Simulation summary

With RPBE//rev-vdW-DF2, we obtain for cleavage of CHCHCCCHCH* into CHCHCCCH* and CH* on IrSi(011) terminated by Si (axis convention b < a < c) (remark: not checked against measurements) a Δ_rE for separately adsorbed species of 1.31 eV.
Calculations on W on the Ni site in NiSi [No. 62] with optB86b-vdW on r2SCAN geometries (remark: not checked against measurements) yield a W impurity formation energy, referenced to bulk W and bulk Ni of 1.95 eV.
With optB88-vdW//r2SCAN+rVV10, we obtain for the reaction RuO4 → RuO4* (in which the surface's Si-N bond parts) at a full inhibitor layer of benzotriazole (bound by benzotriazole + NH2* → C6H4N3* + NH3; 3.4 per nm²) on amorphous Si3N4 film surface with NH2 and NH site densities of 4.3 and 4.3 nm⁻², respectively (1.16 nm² supercell) (remark: not checked against measurements; a structure isn't fully relaxed; from a constrained structure, not a true saddle; its edge-sharing tetrahedra may be unusually reactive; one patch of a glass that a learned potential made; the slab has a lower form) a ΔE‡ relative to the separated reactants of 2.81 eV, an activation energy from the adsorbed state of 3.59 eV and an E_TS(inhibited) − E_TS(uninhibited), each at its best site of 2.62 eV.
Calculations on a 5-layer stack of WS2 in AbA BcB CbC BaB AcA stacking (stacking sequence read from the bottom up, capital letters denote anions) with rev-vdW-DF2 (remark: not checked against measurements) yield a VBM energy with the top-side vacuum level set to zero of -5.452 eV and an E_C − E_vac,top of -4.400 eV.
With r²SCAN, we obtain for antipolar orthorhombic (Pbca) HfO2 with Zr on 50% of the cation sites, with the dopants filling adjacent cation planes in turn, normal to the polar phase's b axis (stress-free, Hf16Zr16O64 cell) (remark: not checked against measurements) an energy relative to the polar o-phase (Pca2_1) of -12.8 meV per formula unit.
With HSE06, we obtain for amorphous indium gallium oxide (In:Ga = 1:1 in atomic ratio) with interstitial chlorine (mean over sites, E_F = E_CBM, vs. ½Cl2) (remark: a learned potential made the glass; not checked against measurements) a formation energy in charge state -1 of -0.34 eV.
Calculations on bond scission in a free GeH2(NH3) molecule to form GeH2 and NH3 with r2SCAN-D4//ωB97X-D3(BJ) (remark: not checked against measurements) yield a bond strength (BDE, 0 K) of 1.02 eV.
Calculations on gaseous BeI2⁻ (doublet, anion of: beryllium diiodide) with ωB97X-D3(BJ) yield a distance between the central Be atom and a coordinating I atom of 2.329 Å and an I–Be–I angle of 118 deg.